rhombohedral ordered Hg0.5Zn0.5Te in R3m | DFT-PBEsol | cell length a: 4.448 Å | lattice constant c: 43.74 Å | ρ: 6.928 g/cm3 | average nearest-neighbour interatomic distance: 2.696 Å | minimum distance from Hg to its nearest neighbors: 2.782 Å | distance from mercury to the furthest atom in its first coordination sphere: 2.801 Å
monoclinic CoAu2AgSn4 in P2/m, uniaxial strain ∥ [010]: +1% | DFT-PBEsol | cell length a: 5.401 Å | unit cell dimension b: 4.195 Å | lattice constant c: 7.307 Å | ρ: 10.39 g/cm3 | average nearest-neighbour interatomic distance: 2.651 Å | minimum distance from Ag to its nearest neighbors: 2.700 Å
orthorhombic MnNBr in Cmmm, at 6 gigapascals | DFT-PBE | cell length a: 6.204 Å | unit cell dimension b: 9.442 Å | lattice constant c: 3.023 Å | ρ: 5.583 g/cm3 | average nearest-neighbour interatomic distance: 2.079 Å | mean first-shell distance at the Mn site: 1.923 Å
InAlV2O8 in P-3m1 | PBE+U | cell length a: 5.600 Å | lattice constant c: 5.741 Å
monoclinic ordered Ga0.2Al0.8As in Cm, uniaxial strain ∥ [001]: -3% | DFT-r2SCAN | cell length a: 13.28 Å | unit cell dimension b: 4.040 Å | lattice constant c: 9.533 Å | ρ: 4.087 g/cm3 | average nearest-neighbour interatomic distance: 2.420 Å | minimum distance from As to its nearest neighbors: 2.418 Å
orthorhombic EuYIr2As4 in Immm | PBE+U | cell length a: 4.413 Å | unit cell dimension b: 8.830 Å | lattice constant c: 16.42 Å
rhombohedral ordered Si0.5Ge2.5N4 in R-3m | DFT-PBEsol | cell length a: 5.779 Å | lattice constant c: 14.13 Å | ρ: 6.133 g/cm3 | average nearest-neighbour interatomic distance: 1.913 Å | minimum distance from Si to its nearest neighbors: 1.922 Å | distance from silicon to the furthest atom in its first coordination sphere: 1.922 Å
orthorhombic TaWMo in Fmm2, uniaxial strain ∥ [100]: +1.5% | DFT-PBE | cell length a: 3.259 Å | unit cell dimension b: 4.568 Å | lattice constant c: 13.50 Å | ρ: 15.23 g/cm3 | average nearest-neighbour interatomic distance: 2.749 Å | minimum distance from Mo to its nearest neighbors: 2.724 Å
monoclinic Fe2PtPdNi8 in Pm | DFT-PBE | cell length a: 5.142 Å | unit cell dimension b: 3.601 Å | lattice constant c: 8.106 Å | ρ: 10.26 g/cm3 | average nearest-neighbour interatomic distance: 2.476 Å | conventional unit-cell parameter β: 107.8 °
DyVB4 in Pbam | DFT-PBE | cell length a: 6.004 Å | unit cell dimension b: 11.63 Å | lattice constant c: 3.445 Å
Al3B3N4P2 in Cm | DFT (LDA) | cell length a: 13.13 Å | unit cell dimension b: 2.800 Å | lattice constant c: 8.608 Å | ρ: 2.718 g/cm3 | average nearest-neighbour interatomic distance: 1.640 Å | conventional unit-cell parameter β: 116.8 °
orthorhombic InAg3O2 in Cmme, at 2 gigapascals | DFT-r2SCAN | cell length a: 6.163 Å | unit cell dimension b: 8.225 Å | lattice constant c: 8.282 Å | ρ: 7.442 g/cm3 | average nearest-neighbour interatomic distance: 2.109 Å | minimum distance from Ag to its nearest neighbors: 2.073 Å